Within r2SCAN ΔSCF, the metal atom (of those within 4 Å) whose 1s level changes most at an O vacancy (charge +2) in underdense amorphous InGaZnO$_{4}$ of density 5.24 g/cm³ (remark: not checked against measurements; a learned potential made the glass; without the cell's charged background, about 0.2 eV higher per unit of positive charge; some sites aren't minima in HSE06; most sites include a lasting rearrangement of the glass) is found to have a Zn 2p core-level shift (CLS) averaged over 20 Zn sites and referenced to the mean Zn binding energy in the defect-free film of 0.59 eV, a minimum Zn 2p core-level shift (CLS) across 20 Zn sites, referenced to the mean Zn binding energy in the defect-free film of -0.73 eV, a Zn 2p core-level binding energy shift relative to the Zn average in the defect-free film (maximum over 20 sites where the atom is Zn) of 1.28 eV, an average Zn 2p binding energy shift of the 11 Zn atoms coordinated by 3 O, with respect to the Zn average in the defect-free film of 0.80 eV and an average Zn 2p binding energy shift of the 9 Zn atoms coordinated by 4 O, with respect to the Zn average in the defect-free film of 0.33 eV.